Within DFT (PBEsol), Co2YB2 (I4/mmm) (structure optimized with r2SCAN) is found to have an areal ballistic conductance for transport normal to the (001) plane of 0.683 ×10¹⁵ S/m², an areal ballistic conductance for transport normal to the (100) plane of 0.423 ×10¹⁵ S/m², an areal ballistic conductance for transport normal to the (110) plane of 0.474 ×10¹⁵ S/m², an areal ballistic conductance for transport normal to the (101) plane of 0.477 ×10¹⁵ S/m² and an areal ballistic conductance for transport normal to the (111) plane of 0.483 ×10¹⁵ S/m². Within r2SCAN meta-GGA, In3Au3Sr (Pmmn) (r2SCAN-optimized geometry with lattice parameters a < b < c) is found to have an areal ballistic conductance for transport normal to the (001) plane of 0.346 ×10¹⁵ S/m², an areal ballistic conductance for transport normal to the (100) plane of 0.484 ×10¹⁵ S/m², an areal ballistic conductance for transport normal to the (010) plane of 0.410 ×10¹⁵ S/m², an areal ballistic conductance for transport normal to the (110) plane of 0.465 ×10¹⁵ S/m², an areal ballistic conductance for transport normal to the (101) plane of 0.460 ×10¹⁵ S/m² and an areal ballistic conductance for transport normal to the (011) plane of 0.385 ×10¹⁵ S/m². AgCa (Cmcm) (relaxed using the r2SCAN functional, a the shortest axis and b the longest) was studied in r2SCAN + spin-orbit coupling, where its areal ballistic conductance for transport normal to the (001) plane equals 0.631 ×10¹⁵ S/m², its areal ballistic conductance for transport normal to the (100) plane equals 0.426 ×10¹⁵ S/m², its areal ballistic conductance for transport normal to the (010) plane equals 0.488 ×10¹⁵ S/m², its areal ballistic conductance for transport normal to the (110) plane equals 0.447 ×10¹⁵ S/m², its areal ballistic conductance for transport normal to the (101) plane equals 0.579 ×10¹⁵ S/m² and its areal ballistic conductance for transport normal to the (011) plane equals 0.624 ×10¹⁵ S/m². Ni2BaSi2 (Cmcm) (after r2SCAN structural relaxation, unit cell with b < a < c) was studied in DFT (PBEsol), where its areal ballistic conductance for transport normal to the (111) plane equals 0.319 ×10¹⁵ S/m². Within DFT (PBEsol), IrNb3 (Pm-3n) (structure optimized with r2SCAN) is found to have an areal ballistic conductance for transport normal to the (001) plane of 0.573 ×10¹⁵ S/m², an areal ballistic conductance for transport normal to the (110) plane of 0.587 ×10¹⁵ S/m² and an areal ballistic conductance for transport normal to the (111) plane of 0.609 ×10¹⁵ S/m². Within r2SCAN meta-GGA, B33 PtHf (relaxed using the r2SCAN functional, a the shortest axis and b the longest) (remark: the lattice has imaginary phonons at 295 K in one or more functionals) is found to have an areal ballistic conductance for transport normal to the (111) plane of 0.484 ×10¹⁵ S/m². In2PdLa (Cmcm) (relaxed using the r2SCAN functional, a the shortest axis and b the longest) was studied in DFT (PBEsol), where its areal ballistic conductance for transport normal to the (111) plane equals 0.435 ×10¹⁵ S/m². ReAl6 (Cmcm) was studied in RPBE (remark: not checked against measurements), where its areal ballistic conductance for transport normal to the (001) plane equals 0.309 ×10¹⁵ S/m², its areal ballistic conductance for transport normal to the (100) plane equals 0.175 ×10¹⁵ S/m², its areal ballistic conductance for transport normal to the (010) plane equals 0.279 ×10¹⁵ S/m², its areal ballistic conductance for transport normal to the (110) plane equals 0.233 ×10¹⁵ S/m², its areal ballistic conductance for transport normal to the (101) plane equals 0.233 ×10¹⁵ S/m² and its areal ballistic conductance for transport normal to the (011) plane equals 0.275 ×10¹⁵ S/m².